Calculated properties

H2 on Cp-precovered Ru(10-15) (2.4 Cp/nm²), 1.69 nm² cell by r2SCAN+rVV10//rev-vdW-DF2 (remark: the same calculation in rev-vdW-DF2 missed its lab check on clean surfaces; it may split as it lands; the search may have missed a lower arrangement of the layer; the clean surface's cell may differ in width) -> shift in adsorption energy vs. the clean surface (positive if weaker) 0.06 eV
HI adsorbed on Mo(110) already carrying 6.2 Br adatoms per square nanometre, 1.12 nm² cell by RPBE//rev-vdW-DF2 (remark: the same calculation in rev-vdW-DF2 missed its lab check on clean surfaces; an adsorbed state may be short-lived) -> shift in adsorption energy vs. the clean surface (positive if weaker) 0.50 eV
IrH(PF3)4 adsorbed on Ir(111) already carrying 5.0 O adatoms per square nanometre, 1.61 nm² cell by rev-vdW-DF2 (remark: this method missed its lab check on clean surfaces; an adsorbed state may be short-lived) -> shift in adsorption energy vs. the clean surface (positive if weaker) -0.03 eV
Ni(iPr-amd)2 adsorbed on Al/Ni-terminated NiAl(110) precovered with 7.3 CH3 per nm², 1.64 nm² cell, iPr-amd: N,N'-diisopropylacetamidinate by RPBE//rev-vdW-DF2 (remark: the same calculation in rev-vdW-DF2 missed its lab check on clean surfaces; it binds differently on the clean surface) -> shift in adsorption energy vs. the clean surface (positive if weaker) -0.08 eV
Si* on Rh(111) with 10.2 pre-adsorbed Si* per nm², 1.57 nm² cell by r2SCAN+rVV10//rev-vdW-DF2 (remark: the same calculation in rev-vdW-DF2 missed its lab check on clean surfaces; the surface itself rearranges; an adsorbed state may be short-lived; the slab's lower magnetic state isn't used; the clean surface's cell may differ in width) -> shift in adsorption energy vs. the clean surface (positive if weaker) 0.80 eV
MoF6/MoSi2(112) adsorption system (tetragonal phase, Si-terminated, 16.9 Si/nm² preadsorbed), 1.24 nm² cell by r2SCAN+rVV10//rev-vdW-DF2 (remark: the same calculation in rev-vdW-DF2 missed its lab check on clean surfaces; the layer rearranges into a lower form than its reference; a ligand has nearly left the adsorbed molecule; the layer has a lower arrangement that the search missed) -> shift in adsorption energy vs. the clean surface (positive if weaker) 0.31 eV
Cu(dmap)2 adsorbed on Al-terminated θ-CuAl2(001) precovered with 3.8 CH3 per nm², 1.83 nm² cell, dmap: 1-dimethylamino-2-propoxide by optB88-vdW//rev-vdW-DF2 (remark: the same calculation in rev-vdW-DF2 missed its lab check on clean surfaces; the surface itself rearranges; the layer rearranges into a higher form than its reference, and a lower one may exist; the search may have missed a lower arrangement of the layer; it binds differently on the clean surface) -> shift in adsorption energy vs. the clean surface (positive if weaker) 0.00 eV
H/CoSi(100) (Co/Si termination, Si precoverage 14.1 nm⁻²), 1.56 nm² cell by RPBE//rev-vdW-DF2 (remark: the same calculation in rev-vdW-DF2 missed its lab check on clean surfaces; the clean surface's cell may differ in width) -> shift in adsorption energy vs. the clean surface (positive if weaker) -0.27 eV
SiH3SiHSiH3 on Cp-covered NiSi(111) (mixed Ni/Si termination, initially 1.9 Cp ligands per nm²), 1.54 nm² cell by r2SCAN+rVV10//rev-vdW-DF2 (remark: the same calculation in rev-vdW-DF2 missed its lab check on clean surfaces; the clean surface's cell may differ in width) -> shift in adsorption energy vs. the clean surface (positive if weaker) -0.03 eV